Computed values

| Formula | Case | Functional | Remark | ΔZPE‡ (transition state minus adsorbed state) [eV] | ΔZPE of the transition state relative to the separated reactants [eV] |
|---|---|---|---|---|---|
| clean (110) face of GaP | reaction Mg(C5H5)2(g) → MgC5H5* + C5H5* (dissociative adsorption; MgC5H5 goes to the Ga atom and C5H5 to the P atom) at two top atoms that surface each other across a trough (bare Ga and bare P), 1.25 nm² cell | r²SCAN+rVV10 | the saddle covers only part of the step | -0.01 | -0.01 |